First-principles data

DFT (r2SCAN) run on Li3Ir2 (space group R-3m, rhombohedral) finished: phonon-limited resistivity along the most conductive direction at 300 K = 6.49 uOhm cm, ratio of the largest to the smallest principal resistivity = 33.26, phonon-limited resistivity at 77 K from the Ziman formula (r2SCAN) = 1.55 uOhm cm, temperature coefficient of the phonon-limited resistivity at 300 K in r2SCAN = 0.366 % per K, τ_Drude (300 K, r2SCAN) = 11.6 fs, ħω_p (r²SCAN) = 6.64 eV
DFT (PBEsol) run on Ca2MgPt3 (space group R-3m, rhombohedral) finished: phonon-limited resistivity along the most conductive direction at 300 K = 8.84 uOhm cm, ratio of the largest to the smallest principal resistivity = 1.94, electrical resistivity of a square nanowire 8 nm wide at 300 K = 21.7 uOhm cm
DFT (PBEsol) run on antiperovskite Co3ZnN finished: phonon-limited resistivity along the most conductive direction at 300 K = 38.04 uOhm cm, mean spin polarisation of the phonon-limited current = -43 %, magnitude of the mean spin polarization P of the phonon-limited conductivity = 43 %, max. current spin polarization P_max over all directions (e–ph scattering only) = 43 %
DFT (PBEsol) run on Ni2InSb (space group P-6m2, hexagonal) finished: phonon-limited resistivity along the most conductive direction at 300 K = 5.59 uOhm cm, ratio of the largest to the smallest principal resistivity = 3.29, Ziman resistivity ρ_e-ph at T = 77 K = 1.26 uOhm cm, phonon-limited temperature coefficient of resistivity α (300 K) = 0.356 % per K, Drude transport lifetime τ_tr at T = 300 K = 16.7 fs, unscreened plasma energy ħω_p calculated with the PBEsol functional = 6.34 eV
DFT (r2SCAN) run on InPb (space group P4/nmm, tetragonal) finished: phonon-limited resistivity along the most conductive direction at 300 K = 24.22 uOhm cm, ratio of the largest to the smallest principal resistivity = 1.30, phonon-limited resistivity at 77 K from the Ziman formula (r2SCAN) = 6.38 uOhm cm, temperature coefficient of the phonon-limited resistivity at 300 K in r2SCAN = 0.34 % per K, τ_Drude (300 K, r2SCAN) = 2.7 fs, ħω_p (r²SCAN) = 8.36 eV
DFT (PBEsol) run on Sc3AlN (space group Pm-3m, cubic) finished: phonon-limited resistivity along the most conductive direction at 300 K = 20.22 uOhm cm, ratio of the largest to the smallest principal resistivity = 1.00, electrical resistivity of a square nanowire 8 nm wide at 300 K = 50.5 uOhm cm
DFT (r2SCAN) run on CsRh2P2 (space group I4/mmm, tetragonal) finished: phonon-limited resistivity along the most conductive direction at 300 K = 13.73 uOhm cm, ratio of the largest to the smallest principal resistivity = 14.60, phonon-limited resistivity at 77 K from the Ziman formula (r2SCAN) = 2.36 uOhm cm, temperature coefficient of the phonon-limited resistivity at 300 K in r2SCAN = 0.39 % per K, τ_Drude (300 K, r2SCAN) = 21.4 fs, ħω_p (r²SCAN) = 3.38 eV
DFT (PBEsol) run on Li2MgAl (space group F-43m, cubic) finished: phonon-limited resistivity along the most conductive direction at 300 K = 7.93 uOhm cm, ratio of the largest to the smallest principal resistivity = 1.00, electrical resistivity of a square nanowire 8 nm wide at 300 K = 21.4 uOhm cm, weight resistivity due to phonon scattering (T = 300 K) = 11.8 μΩ cm g/cm³
DFT (PBEsol) run on LaZn2Ga2 (space group I4/mmm, tetragonal) finished: phonon-limited resistivity along the most conductive direction at 300 K = 12.94 uOhm cm, ratio of the largest to the smallest principal resistivity = 1.18, Ziman resistivity ρ_e-ph at T = 77 K = 2.52 uOhm cm, phonon-limited temperature coefficient of resistivity α (300 K) = 0.352 % per K, Drude transport lifetime τ_tr at T = 300 K = 13.9 fs, unscreened plasma energy ħω_p calculated with the PBEsol functional = 5.08 eV
DFT (PBEsol) run on LiAg3 (space group Pm-3m, cubic) finished: phonon-limited resistivity along the most conductive direction at 300 K = 3.12 uOhm cm, ratio of the largest to the smallest principal resistivity = 1.00, Ziman resistivity ρ_e-ph at T = 77 K = 0.54 uOhm cm, phonon-limited temperature coefficient of resistivity α (300 K) = 0.36 % per K, Drude transport lifetime τ_tr at T = 300 K = 24.7 fs, unscreened plasma energy ħω_p calculated with the PBEsol functional = 7.96 eV
DFT (PBEsol) run on LiPdH2 (space group P4/mmm) finished: phonon-limited resistivity along the most conductive direction at 300 K = 6.46 uOhm cm, ratio of the largest to the smallest principal resistivity = 3.81, Ziman resistivity ρ_e-ph at T = 77 K = 0.45 uOhm cm, phonon-limited temperature coefficient of resistivity α (300 K) = 0.498 % per K, Drude transport lifetime τ_tr at T = 300 K = 14.0 fs, unscreened plasma energy ħω_p calculated with the PBEsol functional = 6.40 eV
DFT (PBEsol) run on Ti2B2C (space group R-3m) finished: phonon-limited resistivity along the most conductive direction at 300 K = 5.98 uOhm cm, ratio of the largest to the smallest principal resistivity = 1.03, electrical resistivity of a square nanowire 8 nm wide at 300 K = 37.1 uOhm cm
DFT (r2SCAN) run on K5Li5Sb2 (space group P3m1, trigonal) finished: phonon-limited resistivity along the most conductive direction at 300 K = 8.56 uOhm cm, ratio of the largest to the smallest principal resistivity = 18.03, phonon-limited resistivity at 77 K from the Ziman formula (r2SCAN) = 2.76 uOhm cm, temperature coefficient of the phonon-limited resistivity at 300 K in r2SCAN = 0.344 % per K, τ_Drude (300 K, r2SCAN) = 52.9 fs, ħω_p (r²SCAN) = 2.72 eV
DFT (PBEsol) run on LiPd2CuH (space group P4/mmm) finished: phonon-limited resistivity along the most conductive direction at 300 K = 6.13 uOhm cm, ratio of the largest to the smallest principal resistivity = 1.04, Ziman resistivity ρ_e-ph at T = 77 K = 0.85 uOhm cm, phonon-limited temperature coefficient of resistivity α (300 K) = 0.43 % per K, Drude transport lifetime τ_tr at T = 300 K = 24.5 fs, unscreened plasma energy ħω_p calculated with the PBEsol functional = 5.68 eV
DFT (PBEsol) run on LuPd3 (space group Pm-3m) finished: phonon-limited resistivity along the most conductive direction at 300 K = 10.29 uOhm cm, ratio of the largest to the smallest principal resistivity = 1.00, Ziman resistivity ρ_e-ph at T = 77 K = 1.88 uOhm cm, phonon-limited temperature coefficient of resistivity α (300 K) = 0.35 % per K, Drude transport lifetime τ_tr at T = 300 K = 19.9 fs, unscreened plasma energy ħω_p calculated with the PBEsol functional = 4.88 eV
DFT (PBEsol) run on Ca2YbTl2H2 (space group I4/mmm, tetragonal) finished: phonon-limited resistivity along the most conductive direction at 300 K = 15.29 uOhm cm, ratio of the largest to the smallest principal resistivity = 3.56, Ziman resistivity ρ_e-ph at T = 77 K = 4.57 uOhm cm, phonon-limited temperature coefficient of resistivity α (300 K) = 0.35 % per K, Drude transport lifetime τ_tr at T = 300 K = 13.1 fs, unscreened plasma energy ħω_p calculated with the PBEsol functional = 4.31 eV
DFT (PBEsol) run on NiGaSi (space group F-43m, cubic) finished: phonon-limited resistivity along the most conductive direction at 300 K = 7.34 uOhm cm, ratio of the largest to the smallest principal resistivity = 1.00, Ziman resistivity ρ_e-ph at T = 77 K = 0.93 uOhm cm, phonon-limited temperature coefficient of resistivity α (300 K) = 0.38 % per K, Drude transport lifetime τ_tr at T = 300 K = 11.5 fs, unscreened plasma energy ħω_p calculated with the PBEsol functional = 7.61 eV
DFT (r2SCAN) run on ε-Ti2N (space group P42/mnm) finished: phonon-limited resistivity along the most conductive direction at 300 K = 13.02 uOhm cm, ratio of the largest to the smallest principal resistivity = 2.91, phonon-limited resistivity at 77 K from the Ziman formula (r2SCAN) = 1.48 uOhm cm, temperature coefficient of the phonon-limited resistivity at 300 K in r2SCAN = 0.451 % per K, τ_Drude (300 K, r2SCAN) = 13.6 fs, ħω_p (r²SCAN) = 3.94 eV
DFT (PBEsol) run on Li3NiNCl (space group Pmm2) finished: phonon-limited resistivity along the most conductive direction at 300 K = 2.10 uOhm cm, ratio of the largest to the smallest principal resistivity = 149.11, electrical resistivity of a square nanowire 8 nm wide at 300 K = 4.3 uOhm cm
DFT (PBEsol) run on L12 MnPt3 finished: phonon-limited resistivity along the most conductive direction at 300 K = 7.65 uOhm cm, mean spin polarisation of the phonon-limited current = 50 %, magnitude of the mean spin polarization P of the phonon-limited conductivity = 50 %, max. current spin polarization P_max over all directions (e–ph scattering only) = 50 %
DFT (r2SCAN) run on BaGa3Sn (space group I4mm, tetragonal) finished: phonon-limited resistivity along the most conductive direction at 300 K = 14.41 uOhm cm, ratio of the largest to the smallest principal resistivity = 8.07, phonon-limited resistivity at 77 K from the Ziman formula (r2SCAN) = 4.13 uOhm cm, temperature coefficient of the phonon-limited resistivity at 300 K in r2SCAN = 0.346 % per K, τ_Drude (300 K, r2SCAN) = 10.4 fs, ħω_p (r²SCAN) = 4.80 eV
DFT (PBEsol) run on YPdGa2 (space group Cmcm, orthorhombic) finished: phonon-limited resistivity along the most conductive direction at 300 K = 22.93 uOhm cm, ratio of the largest to the smallest principal resistivity = 1.10, Ziman resistivity ρ_e-ph at T = 77 K = 4.31 uOhm cm, phonon-limited temperature coefficient of resistivity α (300 K) = 0.35 % per K, Drude transport lifetime τ_tr at T = 300 K = 11.1 fs, unscreened plasma energy ħω_p calculated with the PBEsol functional = 4.26 eV
DFT (PBEsol) run on Ni2PtGa3 (space group Cmmm, orthorhombic) finished: phonon-limited resistivity along the most conductive direction at 300 K = 3.31 uOhm cm, ratio of the largest to the smallest principal resistivity = 10.07, electrical resistivity of a square nanowire 8 nm wide at 300 K = 7.2 uOhm cm
DFT (r2SCAN) run on breithauptite (NiSb) (space group P63/mmc) finished: phonon-limited resistivity along the most conductive direction at 300 K = 7.65 uOhm cm
DFT (PBEsol) run on Li2NiN (space group P-3m1, trigonal) finished: phonon-limited resistivity along the most conductive direction at 300 K = 1.53 uOhm cm, ratio of the largest to the smallest principal resistivity = 18.74, Ziman resistivity ρ_e-ph at T = 77 K = 0.47 uOhm cm, phonon-limited temperature coefficient of resistivity α (300 K) = 0.43 % per K, Drude transport lifetime τ_tr at T = 300 K = 49.5 fs, unscreened plasma energy ħω_p calculated with the PBEsol functional = 4.89 eV
DFT (r2SCAN) run on ThCu2Si2 (space group I4/mmm, tetragonal) finished: phonon-limited resistivity along the most conductive direction at 300 K = 22.17 uOhm cm, ratio of the largest to the smallest principal resistivity = 1.47, phonon-limited resistivity at 77 K from the Ziman formula (r2SCAN) = 4.05 uOhm cm, temperature coefficient of the phonon-limited resistivity at 300 K in r2SCAN = 0.37 % per K, τ_Drude (300 K, r2SCAN) = 14.4 fs, ħω_p (r²SCAN) = 3.70 eV
DFT (r2SCAN) run on MgPt2Cd (space group P4/mmm, tetragonal) finished: phonon-limited resistivity along the most conductive direction at 300 K = 3.10 uOhm cm
DFT (PBEsol) run on SrRh2B2 (space group I4/mmm, tetragonal) finished: phonon-limited resistivity along the most conductive direction at 300 K = 18.26 uOhm cm, ratio of the largest to the smallest principal resistivity = 2.42, Ziman resistivity ρ_e-ph at T = 77 K = 2.41 uOhm cm, phonon-limited temperature coefficient of resistivity α (300 K) = 0.43 % per K, Drude transport lifetime τ_tr at T = 300 K = 34.8 fs, unscreened plasma energy ħω_p calculated with the PBEsol functional = 2.49 eV
DFT (PBEsol) run on rock-salt yttrium monoselenide finished: phonon-limited resistivity along the most conductive direction at 300 K = 28.33 uOhm cm, ratio of the largest to the smallest principal resistivity = 1.00, Ziman resistivity ρ_e-ph at T = 77 K = 5.75 uOhm cm, phonon-limited temperature coefficient of resistivity α (300 K) = 0.35 % per K, Drude transport lifetime τ_tr at T = 300 K = 4.1 fs, unscreened plasma energy ħω_p calculated with the PBEsol functional = 6.53 eV
DFT (r2SCAN) run on KThPt2Sb2 (space group P-3m1) finished: phonon-limited resistivity along the most conductive direction at 300 K = 30.60 uOhm cm, ratio of the largest to the smallest principal resistivity = 83.59, phonon-limited resistivity at 77 K from the Ziman formula (r2SCAN) = 9.69 uOhm cm, temperature coefficient of the phonon-limited resistivity at 300 K in r2SCAN = 0.344 % per K, τ_Drude (300 K, r2SCAN) = 10.5 fs, ħω_p (r²SCAN) = 3.20 eV
DFT (PBEsol) run on Sc2InTi2N3 (space group P3m1, trigonal) finished: phonon-limited resistivity along the most conductive direction at 300 K = 46.56 uOhm cm, ratio of the largest to the smallest principal resistivity = 3.73, Ziman resistivity ρ_e-ph at T = 77 K = 2.88 uOhm cm, phonon-limited temperature coefficient of resistivity α (300 K) = 0.48 % per K, Drude transport lifetime τ_tr at T = 300 K = 10.8 fs, unscreened plasma energy ħω_p calculated with the PBEsol functional = 2.71 eV
DFT (PBEsol) run on LaZn2As2 (space group P-3m1, trigonal) finished: phonon-limited resistivity along the most conductive direction at 300 K = 31.35 uOhm cm, ratio of the largest to the smallest principal resistivity = 7.96, Ziman resistivity ρ_e-ph at T = 77 K = 8.60 uOhm cm, phonon-limited temperature coefficient of resistivity α (300 K) = 0.35 % per K, Drude transport lifetime τ_tr at T = 300 K = 7.0 fs, unscreened plasma energy ħω_p calculated with the PBEsol functional = 3.96 eV